At the r²SCAN level, TiCrC2 (space group R-3m) (remark: the magnetic order is undecided) shows a magnetic moment of 0.45 μB/atom. According to r²SCAN, beta-Ga2O3 (space group C2/m) has a magnetic moment of 0.00 μB/atom. At the r²SCAN level, A-site-ordered perovskite YCu3Fe4O12 shows a magnetic moment of 0.70 μB/atom. At the r2SCAN+U level, BaMnGaF7 (space group C2/c) shows a magnetic moment of 0.00 μB/atom. At the HSE level, Sr9Ag2Zn4O14 (strontium silver zinc oxide) (space group C2/m) shows a magnetic moment of 0.00 μB/atom. At the r2SCAN+rVV10 level, RhPS (space group P213) shows a magnetic moment of 0.00 μB/atom. According to r²SCAN, ErPdCu4 intermetallic (space group F-43m) (remark: 4f moments left out) has a magnetic moment of 0.00 μB/atom. According to r2SCAN+rVV10, In3AsP2 (space group Cc) has a magnetic moment of 0.00 μB/atom. At the r²SCAN level, YB5O9 (space group P21/c) shows a magnetic moment of 0.00 μB/atom. At the r2SCAN+rVV10 level, Pd4AgTe (palladium silver telluride) (space group P21/m) shows a magnetic moment of 0.00 μB/atom. At the r²SCAN level, CoCO3 (space group R-3c) shows a magnetic moment of 0.00 μB/atom. According to r2SCAN+rVV10, Ga2SnBi2 intermetallic (space group C2/m) has a magnetic moment of 0.00 μB/atom. At the r²SCAN level, theta-TaN (space group P-6m2) shows a magnetic moment of 0.00 μB/atom. At the r²SCAN level, Cr3Rh3S8 (chromium rhodium sulfide) (space group P-1) shows a magnetic moment of 0.00 μB/atom. According to r2SCAN+rVV10, ordered Mg0.5Zn0.5Te (space group P-4m2) has a magnetic moment of 0.00 μB/atom. At the r2SCAN+rVV10 level, BaCuSb (barium copper antimonide) (space group P63/mmc) shows a magnetic moment of 0.00 μB/atom. At the r2SCAN+rVV10 level, LiTcO4 (lithium technetium oxide) (space group P21/c) shows a magnetic moment of 0.00 μB/atom. At the HSE level, Hf2ZrN4 (space group Pnma) shows a magnetic moment of 0.00 μB/atom. According to r²SCAN, DyCuSn (space group P63mc) (remark: 4f moments left out) has a magnetic moment of 0.00 μB/atom. According to r²SCAN, Zr3CuN (zirconium copper nitride) (space group Cmcm) has a magnetic moment of 0.00 μB/atom. At the r²SCAN level, MnCo5Zn4 intermetallic (space group P4/mmm) shows a magnetic moment of 0.34 μB/atom. At the r2SCAN+U level, MnSnF6 (manganese tin fluoride) (space group R-3) shows a magnetic moment of 0.00 μB/atom. At the r²SCAN level, Y2Co3Al9 intermetallic (space group Cmcm) shows a magnetic moment of 0.00 μB/atom. At the r2SCANh level, Th3N4 (thorium nitride) (space group R-3m) shows a magnetic moment of 0.00 μB/atom.